Simulation summary

crystal & space group & functional & site moments (Ag) [μB] & site moments (Np) [μB] \\
\hline
AgCl8K2Np & P2/m, #10 & r2SCAN+U & -0.38 & 2.85 \\